Computed values

Calculations on SnNb3O6 (P63/mcm) with HSE yield a calculated band gap in the presence of spin-orbit coupling of 0.00 eV.
Calculations on TiZn<sub>2</sub>Ga (No. 123) with r²SCAN yield a DOS at the Fermi level of 0.34 per eV per atom.
With r²SCAN, we obtain for EuPdTl<sub>2</sub> (No. 63) an elastic stiffness C11 of 70.1 GPa, an elastic stiffness C12 of 54.4 GPa, an elastic stiffness C13 of 60.5 GPa, an elastic stiffness C22 of 68.5 GPa, an elastic stiffness C23 of 38.2 GPa and an elastic stiffness C33 of 69.3 GPa.
With r²SCAN, we obtain for Ho2O2(SO4) (C2/c) a modulus of elasticity in shear of 55.4 GPa, a modulus of elasticity in tension of 147 GPa, a Poisson ratio (ν) of 0.32, a density ρ of 7.34 g/cm³, a bulk modulus of 139 GPa and a universal anisotropy index (5G_V/G<sub>R</sub> + K<sub>V</sub>/K<sub>R</sub> − 6) of 0.66.
With r2SCAN+rVV10, we obtain for C<sub>10</sub>H<sub>10</sub>FN<sub>2</sub>O<sub>2</sub>V (No. 15) an electron occupation of the 2p subshell per nitrogen atom of 3.6, a barycentre of the filled part of the N 2p band referenced to the valence band edge E<sub>v</sub> of -4.02 eV, an electron occupation of the 1s subshell per hydrogen atom of 0.7, a barycentre of the filled part of the H 1s band referenced to the valence band edge E<sub>v</sub> of -5.23 eV, an electron occupation of the 3d subshell per vanadium atom of 3.0 and a barycentre of the filled part of the V 3d band referenced to the valence band edge E<sub>v</sub> of -2.37 eV.
Calculations on Sc<sub>3</sub>ZrPd<sub>4</sub> (No. 166) with r²SCAN yield a mean atoms-in-molecules (AIM) basin volume for Sc of 11.0 Å3, a mean atoms-in-molecules (AIM) basin volume for Zr of 14.1 Å3 and a mean atoms-in-molecules (AIM) basin volume for Pd of 24.5 Å3.
Calculations on Sr<sub>2</sub>InZrS<sub>5</sub> (No. 36) with r²SCAN yield a hull distance of 94 meV/atom, a cohesive energy E<sub>c</sub> of 4.71 eV/atom and a density ρ of 4.23 g/cm³.
With r²SCAN, we obtain for KBe<sub>2</sub>AsH<sub>2</sub> (No. 63) an E<sub>f</sub> of -0.40 eV/atom.
With r²SCAN, we obtain for CrNiPt2 (P4/mmm) (remark: metallic, and in good metals electrons carry most of the heat) a ratio of bulk modulus to shear modulus of 1.94, a longitudinal elastic wave velocity (v<sub>l</sub>) of 4.93 km/s, a v<sub>t</sub> of 2.72 km/s, a Debye sound velocity v<sub>D</sub> of 3.04 km/s, a Debye temperature (Θ<sub>D</sub>) of 378 K and a minimum lattice thermal conductivity of 1.0 W/(m K).
Calculations on Pd<sub>3</sub>Cu<sub>2</sub>Au<sub>4</sub> (No. 12) with r²SCAN yield a mean atoms-in-molecules (AIM) basin volume for Pd of 15.3 Å3, a mean atoms-in-molecules (AIM) basin volume for Cu of 11.2 Å3 and a mean atoms-in-molecules (AIM) basin volume for Au of 17.5 Å3.
With r2SCAN+U+rVV10 shifted to the HSE06 gap, we obtain for Na<sub>6</sub>Mn<sub>3</sub>Cl<sub>14</sub> (No. 143) a calculated onset energy in excess of the band gap E<sub>g</sub> of 0.04 eV, a lowest photon energy with direct absorption coefficient α<sub>dir</sub> ≥ 10 μm⁻¹ of 2.86 eV, an optical absorption coefficient for vertical transitions at a wavelength of 589 nm of 0.92 per μm and an ideal solar conversion efficiency of a 0.5 micron thick PV cell without phonon-assisted absorption of 19.8 %.
With r2SCAN+U, we obtain for MgFe<sub>4</sub>(PO<sub>4</sub>)<sub>4</sub> (No. 2) a largest on-site spin moment (sphere-integrated) of 3.85 Bohr magnetons.
With r²SCAN, we obtain for ScCoGa<sub>3</sub> (No. 221) a Co–Ga nearest-neighbor distance of 2.54 Å, a d<sub>NN</sub>(Ga–Ga) of 2.62 Å and a Sc–Ga nearest-neighbor distance of 2.78 Å.
Calculations on Y<sub>4</sub>Mg<sub>2</sub>C (No. 65) with r²SCAN yield an intensity reflection coefficient at 450 nm of 46 %, an intensity reflection coefficient at 550 nm of 51 %, an intensity reflection coefficient at 633 nm of 48 % and an intensity reflection coefficient at 650 nm of 49 %.
With r²SCAN, we obtain for ordered CoGa<sub>0.5</sub>Al<sub>0.5</sub> (No. 123) a CIELAB lightness L* of 77, a CIELAB a* of 0.00, a b* of 11 and a C*<sub>ab</sub> of 11.
With r²SCAN, we obtain for ordered Ta<sub>0.125</sub>Nb<sub>0.875</sub> (No. 139) (remark: metallic, and in good metals electrons carry most of the heat) an electronic contribution to the thermal conductivity (WF law, PBEsol, 300 K) of 38 W/(m K), a ratio of bulk modulus to shear modulus of 6.01, a longitudinal elastic wave velocity (v<sub>l</sub>) of 4.77 km/s, a v<sub>t</sub> of 1.76 km/s, a Debye sound velocity v<sub>D</sub> of 2.00 km/s, a Debye temperature (Θ<sub>D</sub>) of 227 K and a minimum lattice thermal conductivity of 0.67 W/(m K).